DFT results

We ran HISS on Al1 Ca3 (space group No. 221) and found that its average Fermi velocity is 2.952 10⁵ m/s.

When Al2 Co3 Mo1 (space group No. 123) is calculated with LDA, the near-Fermi-level density of states (DOS, window half-width ≈ 0.4 eV) is 0.581 states/eV per atom.

We ran r²SCAN on Bi8 Pd3 Rh1 (space group No. 12) and found that its calculated bandgap is 0.0 eV.

When Ca2 Ir1 Ni1 (space group No. 160) is calculated with HSE06+D3(BJ) (remark: doubtful: the run may have ended in a false, metastable or unconverged electronic or spin state; without LO-TO splitting), the top zone-centre optical mode is 213 cm-1.